With DFT-PBEsol, we obtain for the point defect V$_{\mathrm{In}}^{×}$ (site 5 of 6) in triclinic In$_{3}$As$_{2}$Sb (space group P1) (24-atom supercell, referenced to the pure elements) a defect formation enthalpy ΔH$_{f}$ of 3.07 eV.
With DFT-PBE, we obtain for trigonal barium strontium zirconium oxide (Ba$_{2}$SrZr$_{3}$O$_{9}$) (space group P-3m1) an E$_{mix}$ (ref. BaZrO$_{3}$ and SrZrO$_{3}$, both Pm-3m) of 1.693 meV/atom.
Calculations on the (100) face of orthorhombic In$_{2}$AlP$_{2}$Sb (space group Imm2) (10.5 Å thick) with DFT-PBE (remark: doubtful: it includes the strain energy of another functional's geometry) yield an E$_{surf}$ of 0.48 J/m^2.
Calculations on the point defect N$_{\mathrm{i}}^{×}$ in rhombohedral gallium scandium nitride (Ga$_{5}$ScN$_{6}$) (space group R3) (24-atom supercell, referenced to the pure elements) with SevenNet-l3i5 (machine-learned potential) yield a defect formation enthalpy ΔH$_{f}$ of 2.50 eV.